{"compound": "cleavage of Si–P in Si(OH)3–PH2 by OH⁻ (aq.), phosphorus-doped Si cluster model", "system": "3 additional explicit H₂O, etchant at 1 mol L⁻¹, associative reaction path", "method": "ωB97M-V/SMD//B3LYP-D4", "remark": "this method missed its lab check; in ωB97M-V/SMD it lies below a neighboring minimum, so is no barrier from that side", "Gibbs free energy of TS2 (Si–P bond cleavage) relative to the separated reactants at 25 °C [kJ/mol]": 5.2}
{"compound": "the aqueous cleavage of the Ge-O bond of Ge(SiH3)3-OH (a cluster model of SiGe) by HCl", "system": "3 further explicit waters, etchant at 1 mol/L, its parts already together, associative path", "method": "PBE0-D3(BJ)/SMD//B3LYP-D4", "remark": "this method missed its lab check; no saddle was found, so a constrained structure stands in for it", "Gibbs free energy of TS2 (Ge–O bond cleavage) relative to the separated reactants at 25 °C [kJ/mol]": -0.8}
{"compound": "water-induced Si–F bond scission in the Si(SiH3)3–F cluster model of post-halogen-etch Si in aqueous media", "system": "associative pathway in pure water, 4 extra explicit H2O", "method": "ωB97M-V/C-PCM//B3LYP-D4", "remark": "this method missed its lab check; in ωB97M-V/SMD it lies below a neighboring minimum, so is no barrier from that side", "G(TS2) − G(separated reactants) for H transfer at 25 °C [kJ/mol]": 79.8, "Gibbs free energy of the third transition state (Si–F cleavage with 3 H transfers) relative to the separated reactants at 25 °C [kJ/mol]": 86.9}
{"compound": "the aqueous oxidation of the Si-C bond of Si(OH)2F-CH3 (a cluster model of a low-k organosilicate) by HO2⁻", "system": "3 further explicit waters, etchant at 1 mol/L, multistep oxidation", "method": "ωB97M-V/SMD//B3LYP-D4", "remark": "this method missed its lab check; probably too high, as this functional overestimates saddles with a long O-O bond", "free energy of the second transition state with respect to the isolated reactants, C–O bond making, Si–C bond breaking, O–O bond breaking and H transfer, 25 °C [kJ/mol]": 111.7}
{"compound": "aqueous cleavage of the Si-O bond of Si(SiH3)3-OH (a cluster model of silicon) by acid hydrolysis with H3O⁺", "system": "3 additional explicit H₂O, etchant at 1 mol L⁻¹, associative reaction path", "method": "PBE0-D3(BJ)/SMD//B3LYP-D4", "remark": "this method missed its lab check; no saddle was found, so a constrained structure stands in for it; probably too high, as the hydronium must stay beside the bond", "Gibbs free energy of TS2 (Si–O bond cleavage) relative to the separated reactants at 25 °C [kJ/mol]": 79.9}
{"compound": "the aqueous oxidation of the Ge-Si bond of Ge(SiH3)(OH)F-SiH3 (a cluster model of SiGe) by H2O2", "system": "3 further explicit waters, etchant at 1 mol/L, multistep oxidation", "method": "r2SCAN-D4/SMD//B3LYP-D4", "remark": "this method missed its lab check; in ωB97M-V/SMD it lies below a neighboring minimum, so is no barrier from that side", "G(TS2) − ΣG(isolated reactants) for Ge–Si bond breaking with 2 H transfers at 25 °C [kJ/mol]": 48.2}
{"compound": "H3O⁺-promoted hydrolysis of the Si–H bond of Si(OH)3-H in aqueous acid", "system": "3 additional explicit H₂O, etchant at 1 mol L⁻¹, associative reaction path", "method": "ωB97M-V/SMD//B3LYP-D4", "remark": "this method missed its lab check; in ωB97M-V/SMD it lies below a neighboring minimum, so is no barrier from that side; a structure keeps a stray imaginary mode; probably too high, as the hydronium must stay beside the bond", "G(TS2) − G(separated reactants) for H transfer at 25 °C [kJ/mol]": 65.3}
{"compound": "Si-O bond breaking by aqueous HF/H3PO4 etchant in the Si(CH3)2(OH)-OSi(OH)3 cluster model of low-k carbon-doped oxide", "system": "reactants plus 3 explicit H2O, preformed etchant complex conc. 1 M, associative mechanism", "method": "PBE0-D3(BJ)/SMD//B3LYP-D4", "remark": "this method missed its lab check; in ωB97M-V/SMD it lies below a neighboring minimum, so is no barrier from that side", "G(TS2) − G(separated reactants) for H transfer at 25 °C [kJ/mol]": 66.3, "ΔG(TS3, Si–O cleavage + H transfer) vs. separated reactants at 25 °C [kJ/mol]": 68.1}
{"compound": "aqueous GaCl2(H2O)-PH2 + HCl reaction (Ga–P cleavage, GaP cluster model)", "system": "3 extra explicit H2O, [preassociated etchant] = 1 M, via initial coordination of the entering group to the metal", "method": "r2SCAN-D4/SMD//B3LYP-D4", "remark": "this method missed its lab check; the vibrations don't confirm a saddle; includes the metal's uptake of water; the metal may hold too few waters", "Gibbs free energy of TS2 (Ga–Cl bond formation) relative to the separated reactants at 25 °C [kJ/mol]": 13.9}
{"compound": "the aqueous cleavage of the B-O bond of BF2-OSi(OH)3 (a cluster model of borosilicate glass) by HO2⁻ (keeping its O-O bond)", "system": "3 further explicit waters, etchant at 1 mol/L, associative path", "method": "r2SCAN-D4/SMD//B3LYP-D4", "remark": "this method missed its lab check; in ωB97M-V/SMD it lies below a neighboring minimum, so is no barrier from that side", "G(TS2) − G(separated reactants) for H transfer at 25 °C [kJ/mol]": -59.0}
{"compound": "aqueous Si(OH)F2-OSiH3 + HF reaction (Si–O cleavage, SiO2 cluster model)", "system": "2 additional explicit H₂O, etchant at 1 mol L⁻¹, associative reaction path", "method": "DLPNO-CCSD(T)/CBS//B3LYP-D4 plus ωB97M-V/SMD solvation", "remark": "this method missed its lab check; in ωB97M-V/SMD it lies below a neighboring minimum, so is no barrier from that side", "G(TS2) − G(separated reactants) for H transfer at 25 °C [kJ/mol]": 33.3}
{"compound": "the aqueous cleavage of the Zr-O bond of Zr(OH)3-OZr(OH)3 (a cluster model of ZrO2) by H3PO4", "system": "3 further explicit waters, etchant at 1 mol/L, a path on which the metal first binds the new group", "method": "PBE0-D3(BJ)/SMD//B3LYP-D4", "remark": "this method missed its lab check; includes the metal's uptake of water; the metal may hold too few waters; forms with a further bridge, which can be much lower, were left out", "G(TS2) − G(separated reactants) for H transfer at 25 °C [kJ/mol]": -89.7, "ΔG(TS3, Zr–O cleavage) vs. separated reactants at 25 °C [kJ/mol]": -64.4}
{"compound": "aqueous TaO(OH)2-OTaO(OH)2 + H2O2 reaction (Ta–O cleaved, etchant O–O bond preserved, Ta2O5 cluster model)", "system": "microsolvated by 3 extra waters, 1 mol/L etchant, metal binds the entering ligand first", "method": "r2SCAN-D4/SMD//B3LYP-D4", "remark": "this method missed its lab check; in ωB97M-V/SMD it lies below a neighboring minimum, so is no barrier from that side; includes the metal's uptake of water; the metal may hold too few waters; forms with a further bridge, which can be much lower, were left out", "G(TS2) − G(separated reactants) for H transfer at 25 °C [kJ/mol]": -99.3}
{"compound": "the aqueous cleavage of the Hf-O bond of Hf(OH)3-OZr(OH)3 (a cluster model of doped or mixed HfO2) by HF", "system": "3 further explicit waters, etchant at 1 mol/L, a path on which the metal first binds the new group", "method": "ωB97M-V/SMD//B3LYP-D4", "remark": "this method missed its lab check; includes the metal's uptake of water; the metal may hold too few waters; forms with a further bridge, which can be much lower, were left out", "Gibbs free energy of TS2 (Hf–O bond cleavage) relative to the separated reactants at 25 °C [kJ/mol]": -87.1, "product-complex free energy at 25 °C, referenced to the free reactants [kJ/mol]": -104.0}
{"compound": "Si–Ge bond cleavage in Si(OH)3-Ge(GeH3)3 (a cluster model of SiGe) by OH⁻ in aqueous solution", "system": "3 additional explicit H₂O, etchant at 1 mol L⁻¹, associative reaction path", "method": "PBE0-D3(BJ)/SMD//B3LYP-D4", "remark": "this method missed its lab check; in ωB97M-V/SMD it lies below a neighboring minimum, so is no barrier from that side", "Gibbs free energy of TS2 (Si–Ge bond cleavage) relative to the separated reactants at 25 °C [kJ/mol]": 1.7}
{"compound": "H2PO4⁻ attack on Zn(OH)(H2O)2–OZn(OH)(H2O)2 with Zn–O bond rupture in water (molecular model of indium, gallium, zinc or tin oxides such as IGZO or ITO)", "system": "microsolvated by 3 extra waters, 1 mol/L etchant, metal binds the entering ligand first", "method": "r2SCAN-D4/SMD//B3LYP-D4", "remark": "this method missed its lab check; in ωB97M-V/SMD it lies below a neighboring minimum, so is no barrier from that side; includes the metal's uptake of water; the metal may hold too few waters; forms with a further bridge, which can be much lower, were left out", "G(TS2) − G(separated reactants) for H transfer at 25 °C [kJ/mol]": -47.6}